Compound & System & Functional & Remark & min. C-F bond distance [Å] & Longest C–F bond [Å] & d_C-C [Å] & Vertical position with respect to the top non-H surface atom prior to adsorption [Å] \\
\hline
fluorinated m-HfO2(001) with 7.6 bridging F/nm² & C atom (in C4F5; bonded to 2 F and C; one of 2 alike) of reacted hexafluorobutadiene (split into C4F5 (on Hf and O) and F (on Hf)), coverage 0.95 per nm² & r²SCAN+rVV10 & one of several forms of this termination; the surface is metastable, as it has a lower form; other products may be lower & 1.30 & 1.31 & 1.34 & 2.2 \\